{"compound": "LaMoN3", "space_group": "P21/m", "method": "HSE06", "shortest bond length from La to its first coordination sphere [angstrom]": 2.449, "maximum distance from La to its first-shell neighbors [angstrom]": 2.533}
{"compound": "double perovskite LiLa₂NbO₆", "method": "HSE06", "shortest bond length from La to its first coordination sphere [angstrom]": 2.379, "maximum distance from La to its first-shell neighbors [angstrom]": 2.828}
{"compound": "LiLa₂RuO₆", "space_group": "C2/m, monoclinic", "method": "HSE06", "shortest bond length from La to its first coordination sphere [angstrom]": 2.363, "maximum distance from La to its first-shell neighbors [angstrom]": 2.488}